Simulation summary

vanadium on Mo's site beside O on Te's site in free-standing monolayer 2H-MoTe2 was studied in HSE (remark: such sites, shapes and spins missed their lab check), where its Q$_{B}$(O) at q = -1 equals -1.17 e, its d(V–O) to the nearest neighbour at q = -2 equals 1.96 Å, its Q$_{B}$(V) at q = -2 equals 1.27 e, its d(O–V) to the nearest neighbour at q = -2 equals 1.96 Å and its Q$_{B}$(O) at q = -2 equals -1.17 e.